formula; space group; system; measured; functional; result
SnS2 (tin disulfide); No. 227; -; SnS2 (α): density 4.5 g/cm³; PBE+D3(BJ); "D_calc 4.367 g/cc; nearest-neighbor distance averaged over all atoms 2.582 Å; lattice parameter along the a axis 10.36 Å; smallest separation between any tin atom and another atom 2.582 Å"
H2TaNbO6; No. 148; -; -; PBE; "D_calc 6.801 g/cc; nearest-neighbor distance averaged over all atoms 1.575 Å; lattice parameter along the a axis 4.674 Å; lattice parameter c 14.40 Å; average distance from the H site to its 3 nearest neighbors 1.468 Å"
Pd2Ni3; No. 71; no spin; -; PBE; "D_calc 10.19 g/cc; nearest-neighbor distance averaged over all atoms 2.503 Å"
γ-cesium tin bromide; -; -; -; r2SCAN; "D_calc 4.364 g/cc; nearest-neighbor distance averaged over all atoms 3.022 Å; lattice parameter along the a axis 9.661 Å; lattice parameter b 4.508 Å; lattice parameter c 17.17 Å; average distance from the Sn site to its 6 nearest neighbors 3.068 Å"